{"compound": "Al2AsSb", "space_group": "R3m", "method": "PBEsol", "remark": "doubtful: it includes the strain energy of another functional's geometry", "formation energy per atom [eV per atom]": -0.23}
{"compound": "β-Si3N4", "system": "C-on-N substitution (site 1 of 2), 1 in 16", "method": "MACE-MPA-0+D3(BJ) (machine-learned potential)", "substitutional energy [eV]": 3.07}
{"compound": "Nb2WMoS8", "space_group": "Pmm2", "system": "Se-on-S substitution (next to 1 Nb and 2 W), 1 in 16", "method": "r²SCAN+D3(BJ)", "cell length a [Å]": 3.266, "unit cell dimension b [Å]": 12.23, "cell length c [Å]": 5.663, "average nearest-neighbor distance at the 3-coordinate dopant site [Å]": 2.562, "ΔV/V (per-atom volumes) [%]": 0.963}
{"compound": "CuZnAl4(100) surface", "space_group": "I422", "system": "6.1 Å film", "method": "PBE+D3(BJ)", "density of electronic states g(E) within roughly 0.2 eV on either side of the Fermi level [states/eV per atom]": 0.256}
{"compound": "Hg3S2Te", "space_group": "P3m1", "method": "PET-OMAD-S+D3(BJ) (machine-learned potential)", "cell volume per atom [Å3/atom]": 27.2}
{"compound": "MoSiC2", "space_group": "P-4m2", "system": "P-on-Mo substitution, 1 in 8", "method": "PBE", "cell length a [Å]": 3.136, "cell length c [Å]": 4.728, "average nearest-neighbor distance at the 4-coordinate dopant site [Å]": 1.832, "ΔV/V (per-atom volumes) [%]": -2.047}
{"compound": "Cd4HgSSe4(11-20) surface", "space_group": "R3m", "system": "4.3 Å film", "method": "PBEsol", "ionization energy [eV]": 5.66}
{"compound": "Ge18SnC5", "space_group": "P31m", "method": "LAK", "calculated VBM–CBM gap [eV]": 0.00}
{"compound": "Ag2ZnSiSe4", "space_group": "I-4", "system": "(100) surface, 15.0 Å film", "method": "PBE", "ionization energy [eV]": 5.73}
{"compound": "Sn2S3Se", "space_group": "Ima2", "system": "neutral Se self-interstitial, 24-atom cell, from the pure elements", "method": "PBE", "formation enthalpy [eV]": 1.34}
{"compound": "B1 InP(001) surface", "system": "8.2 Å film", "method": "r²SCAN", "density of electronic states g(E) within roughly 0.2 eV on either side of the Fermi level [states/eV per atom]": 0.520}
{"compound": "LaCu2", "space_group": "P6/mmm", "system": "(10-11) surface, 10.5 Å film", "method": "AM05", "density of electronic states g(E) within roughly 0.2 eV on either side of the Fermi level [states/eV per atom]": 0.783}
{"compound": "HfTiO4", "system": "thin film exposing the (100) face, about 12 Å thick (on the ordered crystal's own axes)", "method": "r²SCAN", "CBM depth below vacuum [eV]": 3.60}
{"compound": "YMn6Si4Ge2", "space_group": "P6/mmm", "method": "r²SCAN", "magnetic moment per atom [μ_B/atom]": 0.96}
{"compound": "InGaS2", "space_group": "P3m1", "method": "PBE+D3(BJ)", "cell volume per atom [Å3/atom]": 23.7}
{"compound": "BiSb5Se9", "system": "nanosheet", "method": "PBEsol", "formation energy per atom [eV per atom]": -0.26}